Crystal; System; Method; Remark; Result
clean stepped Si(001)-2×1 with rebonded SB steps; reaction BH3(g) → BH2* + H* (dissociative adsorption) at the two atoms of the upper terrace's last dimer (bare Si and bare Si), cell cross-section 4.73 nm² parallel to the surface; RPBE//r2SCAN+rVV10; "not checked against measurements; the steps were kept buckled, though a level form with spins is lower in some methods"; "E_ads of the unreacted molecule (negative = bound) -1.65 eV; reaction energy relative to the separated reactants -1.58 eV"
α-cristobalite SiO₂(101) with single silanols (one OH per surface Si) at 4.9 per nm²; "reaction O-MoOCl3* + NH3 → O-MoOCl2(NH2)* + HCl (co-reactant's ligand exchange; following O-H* + MoOCl4 → O-MoOCl3* + HCl; the grafted Mo is bonded to one O of the surface), cell cross-section 1.63 nm² parallel to the surface"; RPBE//r2SCAN+rVV10; not checked against measurements; "E_ads of the unreacted molecule (negative = bound) -0.70 eV; reaction energy from separated reactants to separated products 0.48 eV; reaction energy at the most stable site found, from separated reactants to separated products 0.35 eV"